zinc-blende SiGe [F-43m], Ag on Si's site, an ordered alloy, net spin 2 μB at charge +1 and 1 μB at charge 0
functional: DFT-HSE06
remark: the spin is unsure; such values missed their lab check
lattice relaxation energy in charge state +1, starting from the relaxed structure of charge state 0: 0.05 eV
SHR in charge state +1, from the geometry of charge state 0: 3.7
effective harmonic phonon energy of the q = +1 potential energy curve in the +1/0 configuration coordinate diagram: 14 meV
lattice relaxation energy in charge state 0, starting from the relaxed structure of charge state +1: 0.05 eV
SHR in charge state 0, from the geometry of charge state +1: 3.8
effective harmonic phonon energy of the q = 0 potential energy curve in the +1/0 configuration coordinate diagram: 13 meV

Hf0.5Zr0.5O2 in the tetragonal P42/nmc phase with 6.25% barium and 6.25% tungsten substitution on the cation sublattice, stress-free, Hf14Zr14Ba2W2O64 SQS supercell, one configuration
functional: r2SCAN+rVV10
remark: the tetragonal cell is distorted, and is tetragonal only on average
effective coordination number around Ba: 7.9
mean bond distance of Ba to its bonded neighbours: 2.562 angstrom
effective coordination number around Hf: 6.4
mean bond distance of Hf to its bonded neighbours: 2.126 angstrom
effective coordination number around Zr: 6.7
mean bond distance of Zr to its bonded neighbours: 2.159 angstrom

CH2 adsorbed on Mo(321) precovered with 7.2 CH3 per nm², 1.11 nm² cell
functional: optB88-vdW//rev-vdW-DF2
remark: the same calculation in rev-vdW-DF2 missed its lab check on clean surfaces; the search may have missed a lower arrangement of the layer
formation energy with CH4(g) and H2(g) as reference states: 0.39 eV
adsorption energy penalty vs. the clean surface (positive = weaker binding): 0.00 eV

β-Si3N4(0001) surface with 6.0 F and 6.0 NH per nm², surface F atom (bonded to Si, and to Hf of the adsorbate; level with the adsorbate-free surface's top heavy atom) beside intact adsorbed HfBr4, surface coverage 0.67 nm⁻²
functional: r2SCAN on r2SCAN+rVV10 geometries
ground-state partial charge on F from Bader analysis: -0.88 e
QTAIM charge of F in the presence of the core hole, including the hole's charge: -0.09 e

HfZrO4 [Pc], Y on Zr's site next to interstitial H, polar orthorhombic phase, Hf and Zr in alternate (001) planes, charge -1, spin 1/2, about C1 symmetry, nucleus: Zr with 7 O at 2.04 to 2.31 Å, 3.55 Å from the atom with the most spin
functional: PBEsol on HSE06 geometries
remark: this charge is never the stable one
∫(ρ↑ − ρ↓) dV over the atom's Voronoi cell: 0.011 electrons

a-InZnO (In:Zn = 1:2), O atom (bonded to 2 In and 2 Zn; 2.94 Å from the defect) at interstitial H (charge +1; as a hydroxyl; nearest metals Zn at 2.4 Å, Zn at 2.5 Å, Zn at 2.5 Å, In at 2.6 Å and Zn at 2.6 Å)
functional: DFT-r2SCAN
remark: such values missed their lab check; a learned potential made the glass
NQCC C_Q for ¹⁷O: 1.97 MHz
asymmetry parameter of the nuclear quadrupole interaction: 0.76

an extra Ta atom in hydrogenated amorphous silicon nitride (SiN:H) with 20% H, charge +4, Fermi level at mid-gap, mean over cells' lowest sites
functional: HSE06 on r2SCAN geometries
remark: not checked against measurements; the glass is a bond-switching model; the guest binds to a flaw of the glass in some cells
solution energy with a gas-phase Ta atom as reference: -1.79 eV

V_Si near the polar-face nitrided SiO2–4H-SiC interface, 5.8 Å into the 4H-SiC from interface 1, the Si face, (0001), of 4H-SiC against nitrided SiO2, at a site bonded to 4 C
functional: DFT-HSE06
remark: one site in one model; this method missed its lab check
U_eff (q = -2): 1.15 eV

a-InZnO (In:Zn = 1:1), O atom (bonded to 2 In and 1 Zn at 1.90 to 2.09 Å), defect-free quenched configuration #6
functional: r2SCAN with semicore states
remark: such values missed their lab check; a learned potential made the glass
NQCC C_Q for ¹⁷O: 4.95 MHz

Si(100)-(2×1), with one H on each dimer atom, etch step (*Si)2(*SiH)SiH + Br(g) → (*Si)2(*SiH)Si• + HBr(g) (Br• taking H), 1.18 nm² cell
functional: r2SCAN+rVV10
remark: not checked against measurements; the product is barely a minimum
energy required to desorb the volatile reaction product: 0.30 eV

the gas-phase abstraction RhH(PF3)4 + H → Rh(PF3)4 + H2
functional: transition-state theory with Eckart tunneling on ωB97M-V//ωB97X-D3(BJ)
remark: not checked against measurements
decadic logarithm of the fraction of reactive collisions in the infinite-pressure limit at 100 °C: -2.5
decadic logarithm of the fraction of reactive collisions in the infinite-pressure limit at 200 °C: -2.4
decadic logarithm of the fraction of reactive collisions in the infinite-pressure limit at 300 °C: -2.3
decadic logarithm of the fraction of reactive collisions in the infinite-pressure limit at 400 °C: -2.2

diffusion of the Ti self-interstitial along the (101) twin boundary in C54 TiSi2, lattice parameters labelled so that a < b < c
functional: DFT-PBEsol
remark: not checked against measurements
segregation energy relative to the same defect in bulk TiSi2 (negative = favourable): 0.23 eV

reaction Ru(acac)3* → Ru(CH3C(O)CC(CH3)O)(acac)2* + H* on Al-terminated RuAl(100) precovered with 11.2 H per nm², 1.61 nm² cell, acac: acetylacetonate
functional: rev-vdW-DF2
remark: this method missed its lab check on clean surfaces' barriers; the barrier may be far too high, as the path may not begin at the reactant's lowest pose
transition-state energy relative to the adsorbed reactant: 2.36 eV

zincblende zinc(II) sulfide, silicon substitutional on sulfur (Si_S)
functional: DD-RSH-CAM
E(+4/+2) - E_VBM: 1.05 eV
E_CBM - E(+4/+2): 3.05 eV
E(+2/+1) - E_VBM: 1.34 eV
E_CBM - E(+2/+1): 2.75 eV
E(+1/0) - E_VBM: 1.61 eV
E_CBM - E(+1/0): 2.48 eV

Mn substituting for Cu at the Σ5 (210)[001] symmetric tilt grain boundary in fcc Cu, one Mn atom per 0.14 nm² of boundary, pulled along its normal at 0 K with the lateral lattice held, 30-site bicrystal 3.6 Å across at its narrowest with boundaries 12 Å apart, strain counted from the clean bicrystal's length, tension positive
functional: DFT-r2SCAN
σn at ε = 0%: -4.2 GPa
σn at ε = 3%: 1.5 GPa
σn at ε = 6%: 6.3 GPa
σn at ε = 9%: 10.5 GPa
σn at ε = 12%: 13.8 GPa
σn at ε = 15%: 16.4 GPa

ruthenium metal (Ru) [P63/mmc], under (11-20)[0001] shear, all other stress components relaxed
functional: DFT-r2SCAN
remark: past the first instability in r2SCAN
Ru–Ru distance for the most elongated Ru–Ru neighbor pair under 14% shear strain: 2.837 angstrom
Ru–Ru distance for the most elongated Ru–Ru neighbor pair under 17.5% shear strain: 2.903 angstrom
Ru–Ru distance for the most elongated Ru–Ru neighbor pair under 19.2% shear strain: 2.940 angstrom
Ru–Ru distance for the most elongated Ru–Ru neighbor pair under 21% shear strain: 2.981 angstrom